Computed values

C_O-H complex near the a-HfO2/a-InGa3Zn2O8 interface, in the amorphous HfO2, 0.1 Å away from interface 1 | HSE06 (remark: one site in one model; shallow levels aren't counted; the passivant doesn't stay bonded at the defect; includes a wider rearrangement of the stack) | stable charge q between the valence and conduction band edges of a-InGa3Zn2O8: 7 e
corundum (Al2O3), Be replacing Al (Be_Al), N↑ − N↓ equivalent to 2 μB at q = +1 and 1 μB at q = 0 | DD-r²SCAN | E(+/0) - E_VBM: 1.90 eV | E_CBM - E(+/0): 8.25 eV
bare Rh(111) surface, ordered monolayer of the carboxylic acid C13H10O2 (R-COOH → RCOO* + ½ H2, R = biphenyl-4-yl), molecules packed at 4.02 per nm², 2 to a cell | optB88-vdW on rev-vdW-DF2 geometries (remark: this kind of calculation missed its lab check; such changes were mostly too negative; noisy by about 0.05 eV) | ΔΦ: -1.71 eV
TiSi2 (space group Fddd), free-standing 1.24 nm thick (111) film, with a the shortest axis and c the longest, 20 atomic layers, both faces Si-terminated and cut 0.28 Å above the next Si layer, with 4.4 F atoms/nm² adsorbed in an ordered layer on the top face | r²SCAN | DOS(E_F) normalised by the number of atoms in the conductor: 0.471 states/(eV atom)
monoclinic HfO2, Rh replacing Hf (Rh_Hf), spin-1 center in the +1 charge state, symmetry close to C1 | PBEsol on HSE06 geometries | combined contribution of all hafnium atoms to the net spin magnetisation: 0.02 electrons | combined contribution of all oxygen atoms to the net spin magnetisation: 0.98 electrons | combined contribution of all rhodium atoms to the net spin magnetisation: 1.00 electrons
4H-SiC, Fe replacing C (Fe_C), 4H, k-site C, charge state +1, 1 unpaired spin, Fe displaced off the site, resembling an interstitial next to a vacancy | HSE06 (remark: from a small supercell, whose images affect the defect strongly) | interatomic distance between Fe and the closest of the silicon atoms neighboring it or its unrelaxed position: 2.09 Å | k_stretch(Fe–Si) for the Si closest to Fe among those adjacent to it or to its initial site: 15.7 eV/Å² | Fe–Si distance for the 2nd nearest Si atom among the neighbors of Fe and of its initial site: 2.10 Å | Fe–Si stretching force constant for the 2nd nearest Si atom among the neighbors of Fe and of its initial site: 14.7 eV/Å² | d(Fe–Si) for the 3rd closest Si neighboring Fe or its starting site: 2.12 Å | Fe–Si bond-stretching force constant (3rd closest Si atom among the neighbours of Fe and of its original site): 13.0 eV/Å²
bare Au(111), ordered monolayer of the amine C10H6F17N (R-NH2 → RNH2*, R = 1H,1H,2H,2H-perfluorodecyl), 2.29 molecules per nm², 1 per cell | optB88-vdW on rev-vdW-DF2 geometries (remark: not checked against measurements; noisy by about 0.05 eV; without the herringbone reconstruction) | bare-substrate work function: 5.47 eV
clean NiAl(110), ordered monolayer of the carboxylic acid C8H8O2 (R-COOH → RCOO* + ½ H2, R = benzyl) | r²SCAN+rVV10 on rev-vdW-DF2 geometries (remark: this kind of calculation missed its lab check) | packing density with the lower energy per molecule (3.46 vs. 4.33): 3.46 molecules/nm²
CO2 adsorbed on the Al/Ru termination of RuAl(110) | detailed balance with unit sticking on r²SCAN+rVV10//rev-vdW-DF2 (remark: the same calculation in rev-vdW-DF2 missed its lab check on binding energies; the slab's lower magnetic state isn't used) | log10(k_d/s⁻¹) for desorption at 200 °C: 7.4 | log10(k_d/s⁻¹) for desorption at 300 °C: 8.9 | log10(k_d/s⁻¹) for desorption at 400 °C: 9.8
intermetallic AuAl2 (space group Fm-3m, #225), vacancy-mediated migration of vanadium, substitutional on the Al site, paired with V_Al | r²SCAN (remark: not checked against measurements; activation energies built on it missed their lab check) | migration barrier in all three dimensions: 1.14 eV | highest saddle-point energy for solute jumps, relative to the most stable solute–vacancy pair: 1.10 eV
interstitial In near the interface of amorphous HfO2 on amorphous InGaZn4O7, 0.4 Å into the amorphous HfO2 from interface 1, bonded to 4 O at charge +3, bonded to 3 O at charge +1 | HSE06 (remark: one site in one model; one charge is only metastable; includes a wider rearrangement of the stack; the defect moves or rebonds away from this site; not converged with the cell's size; its depth differs with its charge; this method missed its lab check) | defect level (+3/+2) above E_V of a-InGaZn4O7: 3.93 eV | (+3/+2) charge transition level below the CBM of amorphous InGaZn4O7: -1.46 eV | defect level (+3/+2) above E_V of a-HfO2: 3.64 eV | (+3/+2) charge transition level below the CBM of amorphous HfO2: 1.91 eV | defect level (+3/+1) above E_V of a-InGaZn4O7: 3.23 eV | (+3/+1) charge transition level below the CBM of amorphous InGaZn4O7: -0.75 eV
Si(NH2)3-NH2 + NH3 reaction in water (Si–N bond breaking, silicon nitride cluster model), plus 3 explicit H2O, etchant conc. 1 M, proceeding associatively | r²SCAN-D4/SMD//B3LYP-D4 (remark: this method missed its lab check; the change with temperature is unreliable; ωB97M-V's Si-N barriers are far below those from measured etch rates) | log10 of the pseudo-first-order Eyring rate constant per bond in s⁻¹ at 80 °C and 1 mol/L etchant: 3.2